Calculations on an O vacancy with added 2 H near the interface of amorphous Al2O3 on amorphous InGaZnO4 (2.4 Å into the amorphous InGaZnO4 from interface 1) with r²SCAN (remark: one site in one model; a nearby site is lower; a lower state of another sort isn't counted; a lower structure may be missing; the passivant doesn't stay bonded at the defect; includes a wider rearrangement of the stack; not checked against measurements) yield a binding energy relative to 2 separated H interstitials 4.7 Å deep in amorphous InGaZnO4 (positive for binding), with the Fermi level at the a-InGaZnO4 VBM of -1.10 eV and a binding energy (positive if bound) relative to 2 separate atoms of interstitial H 4.7 Å into the amorphous InGaZnO4, Fermi level at mid-gap of amorphous InGaZnO4 of -1.10 eV.